{"compound": "C2N2S2Se", "space_group": "Pnma", "system": "at 1 GPa", "method": "r²SCAN+D4+SOC", "harmonic average of the effective mass of holes over crystal directions [m₀]": 1.951}